DFT results

1. ScTi5Co6 (Immm), neutral Co-on-Ti antisite (site 2 of 3), 24-atom cell, from the pure elements: r2SCAN+rVV10 ΔEf 1.15 eV
2. Al2CuY (C2/m), neutral vacant Cu site (site 1 of 2), vs. pure elements, 36 atoms/cell: DFT-r2SCAN ΔEf 1.82 eV
3. CuHf5Rh4 (P4/mmm), (110) facet, 9.2 Å slab: DFT-HSE06 work function Φ 3.96 eV
4. La4O4Sb3 (C2), neutral vacant O site (site 2 of 3), vs. pure elements, 33 atoms/cell: DFT-r2SCAN (remark: doubtful: it includes the strain energy of another functional's geometry) ΔEf 6.09 eV
5. Cd4S3Te (Cm): PET-OMAD-S+D3(BJ) (machine-learned potential) atomic volume 26.0 Å3/atom
6. nickel germanate (Fd-3m), Ni-site Sc, 1 out of 8: GAM (remark: doubtful: it includes the strain energy of another functional's geometry) substitutional energy -5.75 eV
7. Be2Hf (P6/mmm), Hf-site Sc, 1 out of 12: MS-PBEl N(E) within ~0.4 eV of EF 0.554 states/eV per atom
8. Pd6SnBi2 (Cm), Ga substituting for Sn, 1 in 4: DFT-r2SCAN substitutional energy 0.14 eV
9. Ge2Sn (C2/m), (100) facet, H-passivated thin film, t = 6.3 Å: DFT-r2SCAN film thickness t between the outermost non-hydrogen atom centers 4.092 Å, d_min (non-H atoms only) 2.442 Å
10. L21 AlPd2Sc, (110) facet, 4.5 Å slab: mBEEF N(E) within ~0.2 eV of EF 0.571 states/eV per atom
11. GdH2O2Cl (P21/m), neutral H vacancy (site 2 of 2), 24-atom cell: DFT-HSE06 calculated largest energy gap near the Fermi level 3.777 eV, calculated E_gap (HOMO-LUMO) 2.386 eV, total magnetization of the cell 29 μB, highest spin magnetic moment among all atomic sites 6.851 μB
12. CdHgSe2 (Cm): HISS calculated direct band gap 0.949 eV